[HSE06 on r²SCAN geometries] a-InGaZnO (In:Ga:Zn = 1:1:2), Zn atom (bonded to 3 O; to 4 O without the defect; 2.00 Å from the defect) at an O vacancy (charge 0; the missing O was bonded to 2 Ga and 1 Zn; nearest metals Ga at 1.5 Å, Ga at 1.7 Å, Zn at 2.0 Å, Zn at 3.5 Å and Ga at 3.6 Å) (remark: such values missed their lab check; a learned potential made the glass): quadrupole coupling C_Q of ⁶⁷Zn = 26.6 MHz
[r²SCAN] hexagonal TaN (tantalum mononitride) (space group P6̄m2, hexagonal), Ptᵢ diffusion (remark: not checked against measurements): energy of the true interstitial above the lowest form, where it takes a host atom's site = 1.37 eV